First-principles data

## VO2 (C2/c)
r2SCAN+U results
spontaneous polarization: 0.0 μC/cm2

## Ca3Ti2O7 (Imm2)
DFT (r2SCAN) results
spontaneous polarization: 33.3 μC/cm2
upper limit of the energy barrier to polarisation reversal: 1.4 meV atom⁻¹
polar double-well depth (upper bound): 1.4 meV atom⁻¹
upper bound on the ideal switching field: 0.9 MV/cm
E_nonpolar − E_polar: 1.4 meV atom⁻¹
experiment: Ca3Ti2O7 (Ruddlesden-Popper, Cmc21): spontaneous polarisation 8 μC/cm²

## LaTiVO6 (P3)
DFT (r2SCAN) results
spontaneous polarization: 13.8 μC/cm2
upper limit of the energy barrier to polarisation reversal: 18.3 meV atom⁻¹
polar double-well depth (upper bound): 18.3 meV atom⁻¹
upper bound on the ideal switching field: 25.5 MV/cm
E_nonpolar − E_polar: 18.3 meV atom⁻¹

## wurtzite CdO
DFT (r2SCAN) results
spontaneous polarization: 59.3 μC/cm2
upper limit of the energy barrier to polarisation reversal: 34.2 meV atom⁻¹
polar double-well depth (upper bound): -29.6 meV atom⁻¹
upper bound on the ideal switching field: 11.6 MV/cm
E_nonpolar − E_polar: -29.6 meV atom⁻¹

## K6Ge2O7 (P21/c)
DFT (r2SCAN) results
spontaneous polarization: 0.0 μC/cm2

## κ-Al2O3
DFT (r2SCAN) results
spontaneous polarization: 27.3 μC/cm2
upper limit of the energy barrier to polarisation reversal: 30.1 meV atom⁻¹
polar double-well depth (upper bound): 30.1 meV atom⁻¹
upper bound on the ideal switching field: 30.5 MV/cm
E_nonpolar − E_polar: 30.1 meV atom⁻¹

## SrBi2PtO6 (R3)
DFT (r2SCAN) results
spontaneous polarization: 80.9 μC/cm2
upper limit of the energy barrier to polarisation reversal: 203 meV atom⁻¹
polar double-well depth (upper bound): -70.5 meV atom⁻¹
upper bound on the ideal switching field: 103 MV/cm
E_nonpolar − E_polar: -70.5 meV atom⁻¹

## WOBr4 (I4)
r2SCAN+rVV10 results
spontaneous polarization: 20.1 μC/cm2
upper limit of the energy barrier to polarisation reversal: 6.2 meV atom⁻¹
polar double-well depth (upper bound): 6.2 meV atom⁻¹
upper bound on the ideal switching field: 3.0 MV/cm
E_nonpolar − E_polar: 6.2 meV atom⁻¹